Computed values

formula & symmetry & case & functional & remark & result \\
\hline
RuRh2Pt & I-4m2 & neutral Pt-on-Rh antisite (site 1 of 2), 32-atom cell, from the pure elements & PET-MAD-S 1.6 (machine-learned potential) & - & formation energy -0.06 eV \\
trigonal MgPb$_{2}$S$_{2}$Se & P3m1 & neutral sulfur-site vacancy (VS) (next to 6 Pb), 24-atom supercell & EV93 & - & computed maximum gap around the Fermi energy 0.873 eV; computed ε(lowest unoccupied) − ε(highest occupied) 0.873 eV \\
orthorhombic Rh$_{6}$Zn$_{5}$B & Immm & - & AM05 & - & DOS near E$_{F}$ (about ±0.4 eV) 0.721 states/eV per atom \\
monoclinic SnPtO$_{4}$ & C2/m & 2D form, 3L & r2SCAN+D3(BJ) & - & reciprocal of the direction-averaged inverse hole effective mass 2.435 m_e \\
monoclinic Ti$_{4}$CO$_{5}$ & C2/m & (100) face, 6.1-Å-thick slab & LDA+U & - & WF 3.33 eV \\
CrNi5Zn4 & P4/mmm & (110) surface, 3.6 Å film & r2SCAN+rVV10 & - & WF 4.62 eV \\
tetragonal HfZr$_{4}$C$_{4}$ & I4/m & - & PET-MAD-S 1.6 (machine-learned potential) & - & volume per atom 14.5 A^3/atom \\
rhombohedral LaYP$_{2}$ & R-3m & - & MACE-MPA-0 (machine-learned potential) & without LO-TO splitting & highest optical phonon frequency at Γ 284 1/cm \\